DFT results

Q: What does EAM (force field) give for Zr4Ag3 [No. 139]?
A: The volume is 20.8 Å³ per atom.

Q: What does PET-MAD-S 1.6 (machine-learned potential) give for CaAg4Bi [No. 216]?
A: The volume is 21.4 Å³ per atom.

Q: What does optB88-vdW give for CaZnIn [Pnma]?
A: The density of states within about 0.4 eV of the Fermi level is 0.433 states/eV per atom.

Q: What does DFT-LDA give for a neutral Ga-on-Sb antisite (site 2 of 3) in Ga7P2As2Sb3 [Cm] (28-atom cell, from the pure elements) (remark: doubtful: it includes the strain energy of another functional's geometry)?
A: The formation energy is 1.05 eV.